Computed values

amorphous Ga-Zn-O with Ga:Zn = 1:5, O atom (bonded to 5 Zn; 3.70 Å from the defect) at interstitial H (charge -1; as a hydroxyl; nearest metals Ga at 2.4 Å, Zn at 2.6 Å, Zn at 2.7 Å, Zn at 2.8 Å and Zn at 2.8 Å) / r2SCAN (remark: such values missed their lab check; a learned potential made the glass; metals trap two of the electrons, and in HSE06 such forms are almost never as stable as charge +1; includes a lasting rearrangement of the glass) / ¹⁷O quadrupolar coupling constant C_Q 2.48 MHz / asymmetry parameter η of the electric field gradient tensor 0.24
amorphous InGaZnO_x (In/Ga/Zn molar ratio 1/4/1), O atom (bonded to 3 Ga; 3.40 Å from the defect) at an O vacancy (charge 0; the missing O was bonded to 1 In and 2 Ga; nearest metals Ga at 1.8 Å, In at 1.8 Å, Ga at 2.6 Å, Ga at 3.3 Å and Ga at 3.3 Å) / r2SCAN (remark: such values missed their lab check; a learned potential made the glass) / ¹⁷O quadrupolar coupling constant C_Q 4.11 MHz / asymmetry parameter η of the electric field gradient tensor 0.86
amorphous Ga-Zn-O with Ga:Zn = 5:1, O atom (bonded to 3 Ga at 1.86 to 1.94 Å), defect-free, melt-quenched sample 5 / LAK on r²SCAN geometries (remark: such values missed their lab check; a learned potential made the glass) / ¹⁷O quadrupolar coupling constant C_Q 4.92 MHz
amorphous InGaZnO_x (In/Ga/Zn molar ratio 1/2/1), O atom (bonded to 1 In and 2 Ga; 2.74 Å from the defect) at an O vacancy holding one H (charge -1; as H on metal; the missing O was bonded to 1 In, 1 Ga and 1 Zn; nearest metals Ga at 1.8 Å, Zn at 2.1 Å, In at 2.6 Å, Zn at 3.0 Å and Ga at 3.2 Å) / HSE06 on r²SCAN geometries (remark: such values missed their lab check; a learned potential made the glass; it may ionize in a larger cell; metals trap two of the electrons, and in HSE06 such forms are almost never as stable as charge +1) / ¹⁷O quadrupolar coupling constant C_Q 6.35 MHz
amorphous In-Zn-O with In:Zn = 1:2, O atom (bonded to 4 Zn; 3.57 Å from the defect) at interstitial H (charge -1; as a hydroxyl; nearest metals Zn at 2.7 Å, In at 2.7 Å, Zn at 2.8 Å, Zn at 3.1 Å and Zn at 3.1 Å) / HSE06 on r²SCAN geometries (remark: such values missed their lab check; a learned potential made the glass; it may ionize in a larger cell; metals trap two of the electrons, and in HSE06 such forms are almost never as stable as charge +1; includes a lasting rearrangement of the glass; the sign means little, as η is near 1) / ¹⁷O quadrupolar coupling constant C_Q -2.70 MHz
amorphous InGaZnO_x (In/Ga/Zn molar ratio 10/1/1), O atom (bonded to 2 In, 1 Ga and 1 Zn at 1.89 to 2.42 Å), defect-free, melt-quenched sample 6 / r²SCAN with semicore states (remark: such values missed their lab check; a learned potential made the glass) / ¹⁷O quadrupolar coupling constant C_Q 4.05 MHz
amorphous InGaZnO_x (In/Ga/Zn molar ratio 2/1/3), O atom (bonded to 2 In and 2 Zn; 3.67 Å from the defect) at interstitial H (charge -1; as H on metal; nearest metals Ga at 1.6 Å, In at 1.9 Å, Zn at 2.7 Å, Zn at 3.0 Å and Ga at 3.2 Å) / r2SCAN (remark: such values missed their lab check; a learned potential made the glass; usually not the lowest form at this charge) / ¹⁷O quadrupolar coupling constant C_Q -2.15 MHz / asymmetry parameter η of the electric field gradient tensor 0.67
amorphous In-Ga oxide (In:Ga = 1:2), O atom (bonded to 3 Ga; 3.51 Å from the defect) at interstitial H (charge -1; as H on metal; nearest metals Ga at 1.5 Å, Ga at 2.5 Å, Ga at 3.0 Å, Ga at 3.1 Å and Ga at 3.3 Å) / LAK on r²SCAN geometries (remark: such values missed their lab check; a learned potential made the glass; usually not the lowest form at this charge) / ¹⁷O quadrupolar coupling constant C_Q 5.26 MHz
amorphous Ga-Zn-O with Ga:Zn = 2:1, O atom (bonded to 2 Ga and 1 Zn; 3.28 Å from the defect) at interstitial H (charge -1; as a hydroxyl; nearest metals Ga at 2.3 Å, Zn at 2.4 Å, Ga at 2.5 Å, Ga at 2.5 Å and Zn at 2.7 Å) / r2SCAN (remark: such values missed their lab check; a learned potential made the glass; metals trap two of the electrons; includes a lasting rearrangement of the glass) / ¹⁷O quadrupolar coupling constant C_Q 5.85 MHz / asymmetry parameter η of the electric field gradient tensor 0.36
amorphous In-Zn-O with In:Zn = 5:1, O atom (of a hydroxyl; neighbours In at 2.17 Å (which has 5 O), In at 2.25 Å (6 O), In at 2.28 Å (6 O); H at 0.995 Å; 0.99 Å from the defect) at interstitial H (charge -1; as a hydroxyl; nearest metals In at 2.6 Å, In at 2.6 Å, In at 2.7 Å, Zn at 2.9 Å and In at 2.9 Å) / r2SCAN (remark: such values missed their lab check; a learned potential made the glass; it may ionize in a larger cell; metals trap two of the electrons, and in HSE06 such forms are almost never as stable as charge +1; includes a lasting rearrangement of the glass) / ¹⁷O quadrupolar coupling constant C_Q -4.90 MHz / asymmetry parameter η of the electric field gradient tensor 0.71
amorphous In-Zn-O with In:Zn = 1:1, O atom (bonded to 2 In and 2 Zn at 1.94 to 2.30 Å), defect-free, melt-quenched sample 6 / r²SCAN with semicore states (remark: such values missed their lab check; a learned potential made the glass) / ¹⁷O quadrupolar coupling constant C_Q 1.58 MHz
amorphous In-Ga-O with In:Ga = 2:1, O atom (bonded to 3 In and 1 Ga; 3.70 Å from the defect) at interstitial H (charge -1; as H on metal; nearest metals In at 1.8 Å, Ga at 2.5 Å, Ga at 2.8 Å, Ga at 2.9 Å and Ga at 3.0 Å) / r2SCAN (remark: such values missed their lab check; a learned potential made the glass; usually not the lowest form at this charge; includes a lasting rearrangement of the glass) / ¹⁷O quadrupolar coupling constant C_Q 1.27 MHz / asymmetry parameter η of the electric field gradient tensor 0.81
amorphous InGaZnO_x (In/Ga/Zn molar ratio 3/1/1), O atom (bonded to 4 In; 3.19 Å from the defect) at an O vacancy (charge 0; the missing O was bonded to 2 In, 1 Ga and 1 Zn; nearest metals Ga at 1.4 Å, In at 2.0 Å, In at 2.2 Å, Zn at 2.6 Å and Ga at 3.2 Å) / HSE06 on r²SCAN geometries (remark: such values missed their lab check; a learned potential made the glass; it may ionize in a larger cell) / ¹⁷O quadrupolar coupling constant C_Q -2.66 MHz
amorphous In-Ga-O with In:Ga = 3:1, O atom (bonded to 3 In and 1 Ga; to 2 In and 1 Ga without the defect; 3.79 Å from the defect) at an O vacancy holding one H (charge +1; as H on metal; the missing O was bonded to 3 In and 1 Ga; nearest metals In at 2.1 Å, Ga at 2.2 Å, In at 2.2 Å, In at 2.5 Å and In at 3.4 Å) / LAK on r²SCAN geometries (remark: such values missed their lab check; a learned potential made the glass; the sign means little, as η is near 1) / ¹⁷O quadrupolar coupling constant C_Q -3.17 MHz
amorphous In-Ga-O with In:Ga = 1:5, O atom (bonded to 3 Ga at 1.86 to 2.03 Å), defect-free, melt-quenched sample 8 / r²SCAN with semicore states (remark: such values missed their lab check; a learned potential made the glass) / ¹⁷O quadrupolar coupling constant C_Q 4.45 MHz
amorphous In-Ga-Zn oxide (In:Ga:Zn = 5:1:6), O atom (bonded to 2 In and 2 Zn; 2.65 Å from the defect) at interstitial H (charge -1; as a hydroxyl; nearest metals In at 2.7 Å, Zn at 2.7 Å, Ga at 2.8 Å, Zn at 2.8 Å and Zn at 3.3 Å) / HSE06 on r²SCAN geometries (remark: such values missed their lab check; a learned potential made the glass; it may ionize in a larger cell; metals trap two of the electrons, and in HSE06 such forms are almost never as stable as charge +1) / ¹⁷O quadrupolar coupling constant C_Q 6.11 MHz